formula & case & theory & remark & ⁷³Ge principal hyperfine coupling constant of smallest magnitude [MHz] & intermediate-magnitude principal value of the ⁷³Ge hyperfine tensor [MHz] & germanium-73 hyperfine interaction along the principal axis of strongest coupling [MHz] \\
\hline
Ge-I & substitutional chromium dopant, at the measured lattice, charge -1, spin 3/2, about C3v symmetry, nucleus: Ge with 4 Ge at 2.42 to 2.45 Å, 4.12 Å from the atom with the most spin, mean of 3 alike & HSE & may be spin-contaminated; sensitive to the k-mesh; rough, as it's sensitive to the k-mesh; the isotropic part lacks core polarization & -6.74 & -6.75 & -7.31 \\
zinc-blende SiGe & substitutional nickel impurity at the silicon site, an ordered alloy, charge +1, spin 1/2, about C3v symmetry, nucleus: Ge with 1 Ni at 2.34 Å and 3 Si at 2.39 to 2.43 Å, 2.34 Å from the atom with the most spin, mean of 3 alike & HSE & sensitive to the k-mesh; rough, as it's sensitive to the k-mesh; the isotropic part lacks core polarization & -12.7 & -13.9 & -16.6 \\